First-principles data

At the r2SCAN level, Ca6PdSb2 (P-62m) shows a lattice constant a of 8.339 Å and a lattice constant c of 4.512 Å.

According to r2SCAN+rVV10, Sb substituting for Te (site 1 of 3) in Pb3SnSeTe3 (R3m) (1 in 12) has a calculated gap between filled and empty levels of 0.000 eV.

At the r2SCAN level, the WTaAs3(100) surface (C2/m, no. 12) (t_film = 22.1 Å) shows a density of states within about 0.2 eV of the Fermi level of 0.430 states/eV per atom.

At the PBEsol level, the ordered Cd0.5Hg0.5S(100) surface (Pna21, no. 33) (t_film = 3.6 Å) shows an electron affinity of 4.14 eV.

According to HISS, the PbFCl-type NdSF(001) surface (t_film = 6.8 Å) has a calculated band gap of 3.05 eV. When bulk NdSF (tetragonal, PbFCl type, P4/nmm) is measured, the optical gap is 2.6 eV (diffuse reflectance).

At the optB88-vdW level, a (100) film of Ca2MgPt2 (about 9 Å thick, with Ba for the outermost Ca) (remark: doubtful) shows a density of states within about 0.2 eV of the Fermi level of 0.452 states/eV per atom.

According to PBEsol, BaCoSe2O8 (C2/m, no. 12) (remark: doubtful: the cell isn't fully relaxed) has a volume of 14.9 Å³/atom.

According to HISS, the ordered Mg0.5Cd0.25Hg0.25Te(11-20) surface (P3m1, no. 156) (t_film = 6.9 Å) (remark: doubtful: it includes the strain energy of another functional's geometry) has a surface energy of 0.28 J/m2.

According to HSEsol, Au substituting for Cu in CuFeCoGe2 (P2/c) (1 in 6) has a density of states within about 0.4 eV of the Fermi level of 0.287 states/eV per atom.

According to PET-OMat-S (machine-learned potential), the (110) surface of Ti3CrRu4 (P4/mmm) (4.3 Å film) has a surface energy of 2.31 J/m2.

According to LDA, the NaMgSb(001) surface (P4/nmm, no. 129) (t_film = 7.6 Å) has a surface energy of 0.30 J/m2.

According to vdW-DF2, iridium trioxide (IrO3) (R-3c, no. 167) has a density of states within about 0.2 eV of the Fermi level of 0.485 states/eV per atom.

At the HSE06 level, ordered Ga0.2Al0.8P0.4As0.6 (I-4m2, no. 119) shows a lattice constant a of 3.959 Å, a lattice constant c of 27.98 Å, a density of 3.518 g/cm³, a mean distance to the nearest neighbour of 2.417 Å and a shortest distance between two atoms of 2.387 Å.

At the r2SCAN level, a neutral copper-on-aluminum antisite defect (Cu_Al) (site 2 of 4) in Rh2CuAgAl8 (P-1, no. 2) (24-atom host supercell) shows a density of states within about 0.4 eV of the Fermi level of 0.227 states/eV per atom.

According to HSE06, the (110) surface of IrNi5Zn4 (P4/mmm) (3.7 Å film) has a work function of 4.55 eV.

According to HSE12, BaAgBi (P63/mmc, no. 194) has a calculated gap between filled and empty levels of 0.149 eV.